Computed values

With HSE06, we obtain for a Si vacancy near the interface of SiO2 on 4H-SiC(1-100) (1.0 Å into the 4H-SiC from interface 1, at a site bonded to 3 C + 1 O) (remark: one site in one model; one charge is only metastable; includes a wider rearrangement of the stack; its rebonding leaves an atom further out short of a bond; not converged with the cell's size; this method missed its lab check; includes rebonding) an ε_vert(-3 → -2) − E_VBM of 4H-SiC of 2.17 eV, an energy gained by relaxing the defect in charge state -2 from the geometry of charge state -3 of 1.61 eV and a ΔQ between the relaxed geometries of charge states -2 and -3 of 26.3 amu^½ Å.
With PBEsol, we obtain for a single Mg adatom on monolayer 1T-PtSe2 (unreacted with the surface) (remark: the same calculation in r2SCAN+rVV10 missed its lab check) an energy required to remove the adatom from the surface to vacuum as a free atom of 0.96 eV.
Calculations on free-standing α-Al2O3 in the corundum structure (R-3c, (0001) slab, thickness = 7 cation layers) (indexed on a 4.8 × 4.8 × 13.0 Å cell, 2×2 cell, bare, doped with 2 N for O and 1 O vacancy per 78 Å² cell, dopants in the second cation layer) with r2SCAN+rVV10 (remark: this method missed its lab check; includes a move of the O vacancy to the surface) yield a segregation energy (mid-slab reference, negative values favourable) of -1.017 eV per N.
Calculations on the reaction Cu(iPr-amd)* → Cu(CH3CH(CH2)NC(CH3)NCH(CH3)CH3)* + H* on Al-terminated θ-CuAl2(001) precovered with 2.7 CH3CH(CH2)CH3 per nm² (1.83 nm² cell, iPr-amd: N,N'-diisopropylacetamidinate) with RPBE//rev-vdW-DF2 (remark: the surface itself rearranges; counts from the reactant's rearranged layer; the search may have missed a lower arrangement of the layer) yield a transition-state energy referenced to the vapour-phase reactant of 0.06 eV and a change in apparent activation energy relative to the clean surface, both measured from the gas phase of 1.34 eV.
Calculations on gaseous AsOF3 (name: trifluorooxoarsenic) with binary-encounter-Bethe (BEB) theory on G0W0 levels//ωB97X-D3(BJ) (remark: not checked against measurements) yield an electron energy E_max at peak ionization cross section of 109 eV.
With PBEsol ΔSCF on r2SCAN geometries, we obtain for an O atom (bonded to 3 Hf at 2.06 to 2.08 Å; 2.5 Å from the defect's centre; 3.5 Å into the monoclinic HfO2(010) from the electrode's outer plane) at an O vacancy (4.0 Å into the monoclinic HfO2(010) from the electrode's outer plane) in a stack of monoclinic HfO2(010) film contacted on both sides by Mo(110) (remark: atoms' shifts narrowly missed their lab check; one small model of the interface; the oxide's binding energies are probably too high) an O 1s CEBE (zero at EF, scale calibrated to one measured line) of 531.03 eV.
Calculations on the reaction SiCH3* → CH3* + Si* on Sc/Si-terminated ScSi(010) (axes c < a < b) with optB88-vdW//rev-vdW-DF2 (remark: not checked against measurements) yield a ΔEr (each adsorbed species calculated separately) of -0.38 eV.
With r2SCAN+rVV10, we obtain for the reaction Ge-Se + HCl → Ge-Cl + H-Se of one molecule with one Ge-Se bond in GeSe in non-crystalline form (one selected typical bond of 2.43 Å, first shell of 2 Se and 1 Ge around the attacked Ge and 2 Ge around the departing Se, whose bond angle is 104°) (remark: barely checked against measurements; a learned potential made the glass; probably about 0.2 eV too low, to judge by coupled cluster on molecules; the attacked bond doesn't fully break) a saddle-point energy (isolated molecule + pristine glass taken as zero) of 0.92 eV and a barrier height from the molecule's lowest-energy configuration adjacent to the bond of 0.64 eV.
With TASK, we obtain for interstitial O near the interface of HfO2/SiO2 on Si0.75Ge0.25(001) strained to Si (0.0 Å into the Si0.75Ge0.25 from interface 1, the upper (001) face of Si0.75Ge0.25 against SiO2, bonded to 2 Si at charge 0, bonded to 2 Si at charge -2) (remark: one site in one model; one charge is only metastable; its rebonding leaves an atom further out short of a bond; the defect moves or rebonds away from this site; not converged with the cell's size; the same calculation in HSE06 missed its lab check) a Fermi level position above the Si0.75Ge0.25 VBM where the stable charge state changes between 0 and -1 of 3.34 eV and a Fermi level position above the Si0.75Ge0.25 VBM where the stable charge state changes between 0 and -2 of 2.09 eV.
With LAK on r2SCAN geometries, we obtain for a Ga atom (bonded to 5 O at 1.87 to 2.01 Å) in amorphous indium gallium zinc oxide with an atomic ratio of In:Ga:Zn = 3:2:1 (quenched sample no. 5, free of defects) (remark: such values missed their lab check; a learned potential made the glass) a quadrupole interaction constant C_Q of the ⁷¹Ga nucleus of -11.1 MHz.
With PBEsol on HSE06 geometries, we obtain for the (V_N + Ga_Al) complex in wurtzite aluminum nitride (charge -2, spin 1/2, about Cs symmetry, nucleus: Al with 4 N at 1.88 to 1.91 Å, 3.32 Å from the atom with the most spin, mean of 2 alike) an aluminum-27 nuclear quadrupole coupling eQV_zz/h of -2.89 MHz and an atomic spin population (Voronoi partitioning) of 0.007 electrons.
With r²SCAN, we obtain for an O atom (bonded to 2 In and 1 Ga; 3.81 Å from the defect) at an O vacancy holding one H (charge -1; as H on metal; the missing O was bonded to 1 In and 2 Ga; nearest metals Ga at 1.7 Å, In at 1.8 Å, Ga at 2.1 Å, Ga at 3.0 Å and Ga at 3.5 Å) in amorphous indium gallium zinc oxide with an atomic ratio of In:Ga:Zn = 2:3:1 (remark: such values missed their lab check; a learned potential made the glass; the structure isn't a minimum in HSE06; metals trap two of the electrons, and in HSE06 such forms are almost never as stable as charge +1; includes a lasting rearrangement of the glass) a ¹⁷O quadrupolar coupling constant C_Q of 4.90 MHz and an electric field gradient asymmetry parameter of 0.27.
With HSE06 + transition-state theory with r2SCAN prefactors, we obtain for an O vacancy holding one H in amorphous In-Hf-Zn oxide (In:Hf:Zn = 3:1:2) (mean over sites) (remark: a learned potential made the glass; not checked against measurements) a log10 of the hop rate (s⁻¹) for the lowest-barrier H jump between metal atoms, charge state +1, 100 °C of -2.8, a log10 of the hop rate (s⁻¹) for the lowest-barrier H jump between metal atoms, charge state +1, 250 °C of 1.8 and a log10 of the hop rate (s⁻¹) for the lowest-barrier H jump between metal atoms, charge state +1, 400 °C of 4.3.
With r2SCAN+rVV10, we obtain for Hf(OiPr)4 adsorbed on Si0.5Ge0.5(100)-(2×1), with one H on each dimer atom (intact molecule, surface coverage 0.41 nm^-2) (remark: one random arrangement of the alloy; at best metastable, as a reacted form is lower in r2SCAN+rVV10) a minimum nonbonded Hf(ads)···H(surf) distance of 3.40 Å and a maximum change in Hf–O bond length upon adsorption of 0.018 Å.
Calculations on solid Dy(C10H10F7O2)3(phen) (C10H10F7O2 has SMILES CC(C)(C)C(=O)C=C([O-])C(F)(F)C(F)(F)C(F)(F)F) (molecular crystal, space group P21/c, 4 formula units per primitive cell) with rev-vdW-DF2 yield a d_avg(Dy–O) of 2.316 Å, a d_avg(Dy–N) of 2.563 Å, a shortest intermolecular d(C···H) of 2.76 Å, a shortest intermolecular d(F···H) of 2.51 Å and a shortest intermolecular C···C distance of 3.43 Å.
Calculations on HI* + O* → OH* + I* on an Co/Si-terminated CoSi2(110) slab with rev-vdW-DF2 yield a length of the breaking I-H bond in the transition state of 1.71 Å, a H···O distance in the TS geometry (bond making) of 1.67 Å, a magnitude of the TS imaginary frequency with the slab atoms held fixed of 68 cm-1, a net Bader charge of the adsorbate at the transition state of -1.43 e and a ZPE correction to Ea,fwd of -0.02 eV.
Calculations on a Cl_N center in cubic boron nitride (neutral charge state) with r²SCAN yield a minimum chlorine–boron separation r_min of 1.82 Å, a Cl–B stretching force constant for the nearest B atom of 8.8 eV/Å², a Cl–B distance (2nd to 3rd nearest B atoms) of 1.83 Å, a radial force constant kr between Cl and each of the 2nd to 3rd closest neighbouring B atoms of 7.6 eV/Å², a 4th shortest Cl–B interatomic distance of 2.24 Å and a Cl–B stretching force constant for the 4th nearest B atom of 4.3 eV/Å².
Calculations on HCOO on ruthenium(0001) with a chd precoverage of 1.9 per nm² (1.59 nm² cell, chd: 1,3-cyclohexadiene) with RPBE//rev-vdW-DF2 (remark: the same calculation in rev-vdW-DF2 missed its lab check on clean surfaces; the clean surface's cell may differ in width) yield a ΔΔE_ads vs. clean surface (positive = weaker binding) of 0.12 eV.
Calculations on Pt on Si's site in 3C-SiC in F-43m (3C polytype, charge +1, spin 1/2, about C1 symmetry, nucleus: Si with 4 C at 1.88 Å, 3.1 Å from the atom with the most spin) with PBEsol on HSE06 geometries (remark: the isotropic part lacks core polarization) yield an isotropic hyperfine constant a(²⁹Si) of 6.72 MHz and an axial component b of the ²⁹Si hyperfine tensor (A∥ = a + 2b) of 0.20 MHz.
With HSE06 on r2SCAN geometries, we obtain for a Ga atom (neighbours O at 1.83, 1.83, 1.86 and 1.88 Å; nearest metal Ga at 3.14 Å; 4.22 Å from the defect) at an O vacancy (charge +1; the missing O was bonded to 3 Ga; nearest metals Ga at 1.9 Å, Ga at 2.1 Å, Ga at 2.9 Å, Ga at 3.0 Å and Zn at 3.5 Å) in amorphous Ga-Zn mixed oxide with a molar Ga-to-Zn ratio of 5:1 (remark: a learned potential made the glass; this form is never the stable one in HSE06) an integrated s spin density within the atom's PAW sphere of 0.002 electrons, a p-orbital spin population in the atom's PAW sphere of 0.003 electrons and a nd↑ − nd↓ in the atom's PAW sphere of 0.000 electrons.
With r2SCAN on HSE06 geometries, we obtain for a Rh_Hf center in ordered Hf0.5Zr0.5O2 in #7 (polar orthorhombic phase, Hf and Zr in alternate (001) planes, charge -2, spin 1/2, about C1 symmetry, nucleus: O with 2 Zr at 1.96 to 2.05 Å and 1 Rh at 2.26 Å, 2.26 Å from the atom with the most spin) a ¹⁷O nuclear quadrupole coupling e²Qq/h of -1.72 MHz and an atomic spin population (Voronoi partitioning) of 0.093 electrons.
With HSE06, we obtain for a Si vacancy near the interface of HfO2/SiO2 on Si(110) (2.7 Å into the Si from interface 4, the lower (110) face of Si against SiO2, at a site bonded to 4 Si) (remark: one site in one model; this method missed its lab check) an isotropic Si-29 hyperfine coupling constant of the atom with the largest spin density, charge state -1 of -285.0 MHz.
With r2SCAN ΔSCF on r2SCAN+rVV10 geometries, we obtain for a C atom (in C2H5Zn; bonded to 3 H and C) of the adsorbed product of the step O-H* + ZnEt2 → O-ZnEt* + C2H6 on OH- and H-passivated Ge(100)-2×1 (one of each per dimer, OH lining one side of the row and H the other) (coverage = 0.78/nm2) (remark: its lab check passed, but had no case like this; the product may have lower forms) a binding energy Eb of the carbon 1s level with respect to the vacuum level of the surface without adsorbates (calibrated to one measured line) of 289.40 eV.
With r²SCAN, we obtain for the (N_i + Ti_Hf) complex in monoclinic hafnia in #14 (total magnetization (μB): 0 for q = +3, 1 for q = +2, metastable minimum for q = +3) (remark: such values missed their lab check) a Franck–Condon relaxation energy in charge state +3 after a vertical transition from charge state +2 of 1.09 eV, a S (q = +3, from the q = +2 geometry) of 25, an effective phonon energy ħΩ in charge state +3, along the +3/+2 configuration coordinate of 37 meV, a Franck–Condon relaxation energy in charge state +2 after a vertical transition from charge state +3 of 1.27 eV, a S (q = +2, from the q = +3 geometry) of 29 and an effective phonon energy ħΩ in charge state +2, along the +3/+2 configuration coordinate of 38 meV.